compound & symmetry & case & theory & remark & result \\
\hline
rhombohedral YSiO & R-3m, No. 166 & (11-20) facet, film 7.5 angstroms in thickness & r²SCAN & - & electron affinity (EA) 3.53 eV \\
tetragonal CaPtPdGa2 & P4/nmm, No. 129 & (100) facet, film 8.2 angstroms in thickness & r2SCAN+SOC & - & DOS within ~0.2 eV of E_F 0.426 states/eV per atom \\
trigonal AgAl5 & P-3m1, No. 164 & (10-10) facet, film 12.4 angstroms in thickness & HSE & - & DOS within ~0.2 eV of E_F 0.380 states/eV per atom \\
KBaBi & - & (11-20) slab, slab thickness of about 12 Å & DFT-LDA & - & electron work function 2.10 eV \\
MgVI4 & - & neutral I-on-vanadium antisite defect (I_V) in a sheet, 36-site supercell & r2SCAN+D3(BJ) & - & total spin magnetic moment of the cell 16 Bohr magnetons; largest single-site spin moment (m_max) 2.801 Bohr magnetons \\
cubic CaAg2In & Fm-3m, No. 225 & (110) facet, film 7.3 angstroms in thickness & HSEsol & - & electron work function 3.57 eV \\
CsKZn2As2 & P-3m1 & neutral Cu interstitial, 24-atom cell & r2SCAN+SOC & - & computed widest band gap in the vicinity of the Fermi level 0.246 eV; computed energy gap between occupied and unoccupied states 0.000 eV \\
triclinic Ta2NbB4 & P1, No. 1 & - & r²SCAN & - & DOS within ~0.4 eV of E_F 0.267 states/eV per atom; enthalpy of mixing ΔH_mix from the Immm end members Ta3B4 and Nb3B4 -5.094 meV/atom \\
LaAg2Zn & - & (11-20) slab, ~11 Å thick, indexed on the ordered crystal's axes, outermost Ag replaced by Au & BEEF-vdW & - & electron work function 3.82 eV \\
tetragonal TiTe & I41md, No. 109 & neutral N interstitial (N_i), 36-atom cell, Ti-rich growth conditions & MS0 & doubtful: it includes the strain energy of another functional's geometry & E_form -0.15 eV \\
trigonal Sc2Hf3N4 & P-3m1, No. 164 & (10-10) facet, film 8.3 angstroms in thickness & HSE & - & electron work function 3.73 eV \\
In3PSb2 & P3m1 & neutral In-on-P antisite (site 1 of 2), 36-atom cell & r²SCAN & - & computed energy gap between occupied and unoccupied states 0.000 eV \\
Fe4ZnGa & C2/m & (110) surface, 3.5 Å film & GGA-PBEsol & - & specific surface energy 2.69 J/m² \\
Zr3S2Se4 & - & neutral S-on-Se antisite (site 2 of 2) in a sheet, 27-atom cell, from the pure elements & r²SCAN & - & E_form -0.38 eV \\
cubic NiIn2 & Fm-3m, No. 225 & - & SevenNet-l3i5 (machine-learned potential) & - & polycrystalline longitudinal sound velocity 3.674 km s⁻¹; polycrystalline shear wave velocity 1.678 km s⁻¹; Debye temperature from elastic wave velocities 206.4 K \\
orthorhombic La3Bi2Te & Immm, No. 71 & neutral Bi-on-Te antisite defect (Bi_Te), 30-site supercell & HSE & - & DOS within ~0.4 eV of E_F 0.308 states/eV per atom \\
BaZnIn & C2/m & (010) surface, 5.0 Å film & HSE & - & DOS within ~0.2 eV of E_F 0.665 states/eV per atom \\
TaRu2RhAl2 & P4mm & - & r²SCAN & - & DOS within ~0.4 eV of E_F 0.386 states/eV per atom \\
trigonal CaZn7O8 & P3m1, No. 156 & Zn-site Hg (Hg_Zn) (site 3 of 3), x_Hg = 7.14% & WC & - & computed widest band gap in the vicinity of the Fermi level 0.879 eV; computed energy gap between occupied and unoccupied states 0.879 eV \\
tetragonal Nb4NiAs & P4/mcc, No. 124 & (101) facet, film 3.9 angstroms in thickness & HSE & doubtful: it includes the strain energy of another functional's geometry & specific surface energy 1.99 J/m² \\
6H-BaFeO3 & P63/mmc & K substituting for Ba (site 2 of 2), 1 in 6 & r²SCAN & - & substitution energy 3.67 eV \\
hexagonal GeSb4Te7 & P-3m1, No. 164 & Sb-site Y (Y_Sb) (site 1 of 2), 1 of 12 replaced & r2SCAN+rVV10 & - & cell length a 4.280 angstrom; c-axis length 24.10 angstrom; average of the 6 shortest interatomic distances from the doping site 3.088 angstrom; relative change in mean atomic volume 1.332 % \\
monoclinic Fr2AlSb2 & C2/c, No. 15 & neutral Al-on-Sb antisite defect (Al_Sb), 30 atoms per supercell, pure elements as reference & GGA-PBEsol & doubtful: it relaxed to a cell whose proportions differ from the given one's by over 8% & E_form 0.82 eV \\
trigonal Ba2Bi2Se5 & P-3m1, No. 164 & neutral Bi-on-Se antisite defect (Bi_Se) (next to 6 Ba), 36-site supercell & rVV10 & - & total spin magnetic moment of the cell 0.933 Bohr magnetons \\
monoclinic Hf2Au8Zn & C2/m, No. 12 & neutral Au-on-Hf antisite defect (Au_Hf), 33 atoms per supercell, pure elements as reference & GGA-PBEsol & - & E_form 2.19 eV \\
rhombohedral Sc4Au3In & R-3m, No. 166 & - & GGA-PBEsol & - & average volume per atom 19.6 A^3/atom \\
Ta2CS2 & - & neutral C vacancy (V_C) in a sheet, 35 atoms per supercell, pure elements as reference & r2SCAN+SOC & doubtful & E_form 2.24 eV \\
H6AlO4I & C2/c & Hg substituting for Al, 1 in 4 & DFT-LDA & doubtful: it includes the strain energy of another functional's geometry & substitution energy 9.36 eV \\
orthorhombic V2CrRh5 & Amm2, No. 38 & - & GGA-PBEsol & not the ground state & average volume per atom 13.1 A^3/atom \\
tetragonal NiAu4Zn3 & P4/mmm, No. 123 & - & r²SCAN & - & DOS within ~0.2 eV of E_F 0.359 states/eV per atom \\
MgLa2Ni4Sb3 & P-4m2 & neutral Mg-on-Sb antisite (5-fold site), 30-atom cell, from the pure elements & HSE & doubtful: it includes the strain energy of another functional's geometry & E_form 2.32 eV \\
orthorhombic Sc4AgAl3 & Pmmm, No. 47 & neutral Sc vacancy (V_Sc) (next to 2 Ag and 6 Al), 32 atoms per supercell, pure elements as reference & mBEEF & doubtful: it includes the strain energy of another functional's geometry & E_form 1.23 eV \\